Si guest atoms at the symmetric (11$\bar{2}$4)[1$\bar{1}$00] tilt boundary of hcp Ru, 1.55 solute atoms per nm² by RPBE (remark: the same calculation in r2SCAN missed its lab check) -> E$_{seg}$ at the most stable site (reference: most stable site in bulk Ru, negative = bound) -1.13 eV